{"formula": "rocksalt PbPo", "case": "(110) surface, 9.3 Å film", "xc": "HSE", "electron affinity [eV]": 3.87}
{"formula": "ZrSnS4", "case": "neutral Sn-on-Zr antisite in a sheet, 36-atom cell", "xc": "HSE", "calculated max. energy gap near E_F [eV]": 1.988, "calculated HOMO-LUMO gap [eV]": 1.988}
{"formula": "Ag₃PtF₇", "sg": "Cm, No. 8", "case": "neutral interstitial Li (Liᵢ), 33-atom cell, from the pure elements", "xc": "TM", "remark": "doubtful: it includes the strain energy of another functional's geometry", "defect formation enthalpy ΔH_f [eV]": -2.39}
{"formula": "Cd₂SnO₄", "sg": "C2/m, No. 12", "case": "(010) surface, 8.2 Å film", "xc": "HSE", "VBM depth below vacuum [eV]": 6.54}
{"formula": "NaMnCl₃", "sg": "R3̄, No. 148", "case": "(101̄1) surface, 10.8 Å film", "xc": "r²SCAN", "electron affinity [eV]": 2.68}
{"formula": "ZrCo₂Ni₄", "sg": "I4/mmm, No. 139", "case": "(101) surface, 7.3 Å film", "xc": "HISS", "calculated electronic band gap [eV]": 0.00}
{"formula": "Au₄Al", "sg": "P2₁3, No. 198", "xc": "HSE", "calculated electronic band gap [eV]": 0.00, "experiment": "band gap = 0 eV (a metal, no gap)"}
{"formula": "VMo2TaS8", "sg": "P-6m2", "case": "neutral S vacancy (site 1 of 4), 36-atom cell", "xc": "rVV10", "average DOS within approximately ±0.4 eV of the Fermi level [states/eV per atom]": 0.333, "spin polarization P close to the Fermi level [%]": -15.71, "total spin moment per cell [μ_B]": 3.652, "highest spin moment of any atom [μ_B]": 0.800}
{"formula": "YCu7O12", "sg": "Im-3", "case": "neutral O interstitial, 40-atom cell", "xc": "r²SCAN", "maximum host-atom displacement [Å]": 0.640}
{"formula": "Ra₂Sn", "sg": "Fm3̄m, No. 225", "case": "(110) surface, 9.0 Å film", "xc": "GGA-PBEsol", "vacuum work function [eV]": 2.71}
{"formula": "Sr₄In₂Ga", "case": "(101̄1) slab, about 14 Å thick (on the ordered crystal's own axes), with Ba for the outermost Sr", "xc": "optB88-vdW", "average DOS within approximately ±0.2 eV of the Fermi level [states/eV per atom]": 0.915}
{"formula": "B2 PdAl", "sg": "Pm-3m", "case": "Cd substituting for Al, 1 in 16", "xc": "optB88-vdW", "average DOS within approximately ±0.4 eV of the Fermi level [states/eV per atom]": 0.325}
{"formula": "ZrTiNb2N4", "sg": "P3m1", "case": "(11-20) surface, 6.0 Å film", "xc": "HSE", "remark": "doubtful: it includes the strain energy of another functional's geometry", "surface energy γ [J/m^2]": 2.57}
{"formula": "V₂MoRu₃", "sg": "P4/mmm, No. 123", "case": "(110) surface, 8.2 Å film", "xc": "r²SCAN", "average DOS within approximately ±0.2 eV of the Fermi level [states/eV per atom]": 0.912}
{"formula": "Cu2ZnSnS4", "sg": "I-42m", "xc": "HSEsol", "average electron effective mass [m₀]": 0.17}
{"formula": "BaCu₂P₂", "sg": "P4/nmm, No. 129", "case": "(100) surface, 8.5 Å film", "xc": "r²SCAN", "surface energy γ [J/m^2]": 0.73}
{"formula": "LaAuCuGa₂", "sg": "P4/nmm, No. 129", "case": "(110) surface, 6.5 Å film", "xc": "optB88-vdW", "calculated electronic band gap [eV]": 0.00}
{"formula": "Ti₆Al₃C₂N", "sg": "P6₃22, No. 182", "xc": "vdW-DF-cx", "average DOS within approximately ±0.4 eV of the Fermi level [states/eV per atom]": 0.412}
{"formula": "Sc₂BiSbTe₆", "sg": "Pm, No. 6", "xc": "r2SCAN+D3(BJ)", "heat of formation [eV/atom]": -0.81}
{"formula": "Ca₄HfNb₃N₈", "sg": "R3̄m, No. 166", "case": "neutral Nb on the Ca site (Nb_Ca) (site 1 of 2), 32-atom cell, from the pure elements", "xc": "HSE", "remark": "doubtful: it includes the strain energy of another functional's geometry", "defect formation enthalpy ΔH_f [eV]": 1.25}
{"formula": "SrRhNiSb₂", "sg": "P4/nmm, No. 129", "case": "(100) surface, 8.9 Å film", "xc": "r²SCAN", "average DOS within approximately ±0.2 eV of the Fermi level [states/eV per atom]": 0.572}
{"formula": "Co5Ga3", "sg": "Cmmm", "xc": "BEEF-vdW", "average DOS within approximately ±0.4 eV of the Fermi level [states/eV per atom]": 0.945, "spin polarization P close to the Fermi level [%]": -42.34, "highest spin moment of any atom [μ_B]": 1.786}
{"formula": "Mg4HfZr3Rh4Ga4", "sg": "P-43m", "xc": "PET-OMat-S (machine-learned potential)", "bulk modulus K [GPa]": 114}
{"formula": "HfZrTiTe6", "sg": "P3m1", "xc": "HSE12", "average DOS within approximately ±0.4 eV of the Fermi level [states/eV per atom]": 0.165}